orthorhombic NiMo2O6 [P21212, no. 18] was studied in HSE06, where its largest atomic magnetic moment equals 1.70 Bohr magnetons, its saturation magnetisation μ_0M_s equals 0.00 T and its energy gain of the FM state over the most stable alternative spin configuration equals -11 meV per magnetic atom. BaRe2Ir4P2 [P4/mmm] was studied in r²SCAN, where its largest atomic magnetic moment equals 0.29 Bohr magnetons, its saturation magnetisation μ_0M_s equals 0.02 T, its abs(P(EF)) equals 9 % and its energy gain of the FM state over the most stable alternative spin configuration equals 1.4 meV per magnetic atom. Within r²SCAN+U, monoclinic Li3Ni2F10 [P2, no. 3] (remark: the magnetic order is undecided) is found to have a largest atomic magnetic moment of 0.65 Bohr magnetons, a saturation magnetisation μ_0M_s of 0.07 T, an abs(P(EF)) of 100 % and an energy gain of the FM state over the most stable alternative spin configuration of 0.0 meV per magnetic atom. Within r²SCAN, tetragonal Co2Ni3Ga6 [P4/mmm, no. 123] is found to have a largest atomic magnetic moment of 1.01 Bohr magnetons, a saturation magnetisation μ_0M_s of 0.00 T, an abs(P(EF)) of 0.0 % and an energy gain of the FM state over the most stable alternative spin configuration of -21.8 meV per magnetic atom.